Calculated properties

Calculations on the 193Ir Mössbauer spectrum of Ir2In3 in Immm with DFT-r2SCAN yield a quadrupole splitting (QS) at the Ir site of -2.03 mm/s, a V<sub>zz</sub>(Ir) of -13.2 ×10²¹ V/m² and a η of the EFG at Ir of 0.09. Calculations on the 193Ir Mössbauer spectrum of Ca2MgIrO6 in P21/c with DFT-r2SCAN yield a quadrupole splitting (QS) at the Ir site of -0.29 mm/s. Calculations on the 193Ir Mössbauer spectrum of Ti<sub>3</sub>Ta<sub>3</sub>Ir<sub>2</sub> in R32, rhombohedral with DFT-r2SCAN yield a quadrupole splitting (QS) at the Ir site of -0.13 mm/s, a V<sub>zz</sub>(Ir) of -0.86 ×10²¹ V/m² and a η of the EFG at Ir of 0.00. Calculations on the 193Ir Mössbauer spectrum of LaIrCuGa<sub>2</sub> in P4/nmm, tetragonal with DFT-r2SCAN yield a quadrupole splitting (QS) at the Ir site of 3.40 mm/s, a V<sub>zz</sub>(Ir) of 22.0 ×10²¹ V/m² and a η of the EFG at Ir of 0.00. Calculations on the 193Ir Mössbauer spectrum of CaIr<sub>4</sub>In<sub>2</sub>Sn<sub>4</sub> in I-42m, tetragonal with DFT-r2SCAN yield a quadrupole splitting (QS) at the Ir site of 1.93 mm/s, a V<sub>zz</sub>(Ir) of 11.5 ×10²¹ V/m² and a η of the EFG at Ir of 0.74. With DFT-r2SCAN, we obtain for the 197Au Mössbauer spectrum of RbAuO in I4/mmm a quadrupole splitting (QS) at the Au site of -4.64 mm/s, a V<sub>zz</sub>(Au) of -43.5 ×10²¹ V/m² and a η of the EFG at Au of 0.15. With DFT-r2SCAN, we obtain for the 197Au Mössbauer spectrum of Ca<sub>2</sub>PdAuAl<sub>4</sub> in Amm2, orthorhombic a quadrupole splitting (QS) at the Au site of -1.39 mm/s, a V<sub>zz</sub>(Au) of -12.5 ×10²¹ V/m² and a η of the EFG at Au of 0.52. Calculations on the 193Ir Mössbauer spectrum of Mg<sub>2</sub>Ir in I4/mcm, tetragonal with DFT-r2SCAN yield a quadrupole splitting (QS) at the Ir site of -7.20 mm/s, a V<sub>zz</sub>(Ir) of -46.7 ×10²¹ V/m² and a η of the EFG at Ir of 0.00. With DFT-r2SCAN, we obtain for the 193Ir Mössbauer spectrum of SrNiIrO6 in P312 a quadrupole splitting (QS) at the Ir site of 1.61 mm/s, a V<sub>zz</sub>(Ir) of 10.4 ×10²¹ V/m² and a η of the EFG at Ir of 0.06. With DFT-r2SCAN, we obtain for the 193Ir Mössbauer spectrum of Y2Ir3Zn in R-3m a quadrupole splitting (QS) at the Ir site of -4.75 mm/s, a V<sub>zz</sub>(Ir) of -27.8 ×10²¹ V/m² and a η of the EFG at Ir of 0.82. With DFT-r2SCAN, we obtain for the 193Ir Mössbauer spectrum of CaMg<sub>8</sub>Ir<sub>4</sub> in I4/mmm, tetragonal a quadrupole splitting (QS) at the Ir site of -6.81 mm/s, a V<sub>zz</sub>(Ir) of -44.1 ×10²¹ V/m² and a η of the EFG at Ir of 0.09. With DFT-r2SCAN, we obtain for the 197Au Mössbauer spectrum of CaPdAu<sub>2</sub> in P4/mmm, tetragonal a quadrupole splitting (QS) at the Au site of -1.74 mm/s, a V<sub>zz</sub>(Au) of -16.2 ×10²¹ V/m² and a η of the EFG at Au of 0.27. With r²SCAN+rVV10, we obtain for the 193Ir Mössbauer spectrum of Ba<sub>2</sub>RuIrSi<sub>2</sub> in P-4m2, tetragonal a quadrupole splitting (QS) at the Ir site of 3.70 mm/s, a V<sub>zz</sub>(Ir) of 24.0 ×10²¹ V/m² and a η of the EFG at Ir of 0.00. With DFT-r2SCAN, we obtain for the 193Ir Mössbauer spectrum of HoIrGe in Pnma, orthorhombic a quadrupole splitting (QS) at the Ir site of 2.44 mm/s, a V<sub>zz</sub>(Ir) of 14.0 ×10²¹ V/m² and a η of the EFG at Ir of 0.92. Calculations on the 193Ir Mössbauer spectrum of Sr<sub>6</sub>IrAu<sub>2</sub> in Pnnm, orthorhombic with DFT-r2SCAN yield a quadrupole splitting (QS) at the Ir site of 0.20 mm/s, a V<sub>zz</sub>(Ir) of 1.27 ×10²¹ V/m² and a η of the EFG at Ir of 0.46. With DFT-r2SCAN, we obtain for the 193Ir Mössbauer spectrum of ZnIr<sub>2</sub>S<sub>4</sub> in Fd-3m, cubic a quadrupole splitting (QS) at the Ir site of -2.04 mm/s, a V<sub>zz</sub>(Ir) of -13.2 ×10²¹ V/m² and a η of the EFG at Ir of 0.00.